Simulation summary

Mg3CuAl3Ge2 (space group P-62m) | PET-MAD-S 1.6 (machine-learned potential) | elastic stiffness c44 33.75 GPa | Poisson's ratio from the Hill-averaged bulk and shear moduli 0.283 | isotropic aggregate V_P 5.436 km/s | polycrystalline transverse sound velocity 2.988 km/s | θ_D from elastic constants 383.8 K
β-BaZrP₂O₈ | PBEsol | elastic stiffness c44 42.94 GPa | Poisson's ratio from the Hill-averaged bulk and shear moduli 0.257 | isotropic aggregate V_P 5.674 km/s | polycrystalline transverse sound velocity 3.247 km/s | θ_D from elastic constants 436.0 K
W₃MoGeSi₇ (space group P4mm) | PET-MAD-S 1.6 (machine-learned potential) | elastic stiffness c44 181.3 GPa | Poisson's ratio from the Hill-averaged bulk and shear moduli 0.163 | isotropic aggregate V_P 6.705 km/s | polycrystalline transverse sound velocity 4.255 km/s | θ_D from elastic constants 584.8 K
CaRhPtO₆ (space group P312) | HSE06 | elastic stiffness c44 42.03 GPa | maximum atom-resolved spin moment 1.097 Bohr magnetons | Poisson's ratio from the Hill-averaged bulk and shear moduli 0.311 | isotropic aggregate V_P 5.268 km/s | polycrystalline transverse sound velocity 2.758 km/s | θ_D from elastic constants 393.0 K
ScAgCuIn (space group F4̄3m) | HISS | elastic stiffness c44 71.06 GPa | Poisson's ratio from the Hill-averaged bulk and shear moduli 0.319
TaNiCuAl (space group F-43m) | PBEsol | elastic stiffness c44 94.22 GPa | Poisson's ratio from the Hill-averaged bulk and shear moduli 0.361 | isotropic aggregate V_P 5.144 km/s | polycrystalline transverse sound velocity 2.402 km/s | θ_D from elastic constants 339.5 K
BeAg2SnSe4 (space group I-4) | PET-MAD-S 1.6 (machine-learned potential) | elastic stiffness c44 22.40 GPa | Poisson's ratio from the Hill-averaged bulk and shear moduli 0.346 | isotropic aggregate V_P 3.682 km/s | polycrystalline transverse sound velocity 1.788 km/s | θ_D from elastic constants 205.8 K
aluminum monoxycarbide (space group P4̄m2) | PET-OMAD-S (machine-learned potential) | elastic stiffness c44 112.1 GPa | Poisson's ratio from the Hill-averaged bulk and shear moduli 0.299 | isotropic aggregate V_P 8.536 km/s | polycrystalline transverse sound velocity 4.570 km/s | θ_D from elastic constants 682.2 K
In6GaSbAs6 (space group R3m) | PET-OMAD-S (machine-learned potential) | elastic stiffness c44 22.63 GPa | Poisson's ratio from the Hill-averaged bulk and shear moduli 0.289 | empirically predicted hardness H_V 3.948 GPa | isotropic aggregate V_P 3.973 km/s | polycrystalline transverse sound velocity 2.166 km/s | θ_D from elastic constants 236.0 K
NbRu₅Si₄ (space group P4/mmm) | PET-OMat-S (machine-learned potential) | elastic stiffness c44 62.90 GPa | Poisson's ratio from the Hill-averaged bulk and shear moduli 0.335 | isotropic aggregate V_P 6.305 km/s | polycrystalline transverse sound velocity 3.138 km/s | θ_D from elastic constants 442.5 K
Na2LiGaI4 (space group I4/mmm) | PET-OMat-S (machine-learned potential) | elastic stiffness c44 7.30 GPa | max. Γ phonon freq. (computed cell) 192.4 1/cm | Poisson's ratio from the Hill-averaged bulk and shear moduli 0.267 | isotropic aggregate V_P 2.685 km/s | polycrystalline transverse sound velocity 1.515 km/s | θ_D from elastic constants 155.2 K
Mo₂Rh₃Ni (space group P6̄m2) | r2SCAN (remark: doubtful) | elastic stiffness c44 100.7 GPa | Poisson's ratio from the Hill-averaged bulk and shear moduli 0.321 | isotropic aggregate V_P 5.927 km/s | polycrystalline transverse sound velocity 3.045 km/s | θ_D from elastic constants 422.1 K
Nb₃CrMo₄ (space group P4/mmm) | PET-OMat-S (machine-learned potential) | elastic stiffness c44 50.55 GPa | Poisson's ratio from the Hill-averaged bulk and shear moduli 0.361 | isotropic aggregate V_P 5.838 km/s | polycrystalline transverse sound velocity 2.722 km/s | θ_D from elastic constants 360.9 K
Ta₂Pb (space group I4/mmm) | PET-MAD-S 1.6 (machine-learned potential) | elastic stiffness c44 57.82 GPa | Poisson's ratio from the Hill-averaged bulk and shear moduli 0.316 | isotropic aggregate V_P 3.620 km/s | polycrystalline transverse sound velocity 1.879 km/s | θ_D from elastic constants 231.3 K
SrPt₃Si₂ (space group P6/mmm) | SevenNet-0 (machine-learned potential) | elastic stiffness c44 34.72 GPa | Poisson's ratio from the Hill-averaged bulk and shear moduli 0.419 | isotropic aggregate V_P 3.918 km/s | polycrystalline transverse sound velocity 1.462 km/s | θ_D from elastic constants 187.7 K
CaInSeS (space group R3m) | PET-MAD-S 1.6 (machine-learned potential) | elastic stiffness c44 34.70 GPa | Poisson's ratio from the Hill-averaged bulk and shear moduli 0.263 | isotropic aggregate V_P 4.356 km/s | polycrystalline transverse sound velocity 2.472 km/s | θ_D from elastic constants 280.9 K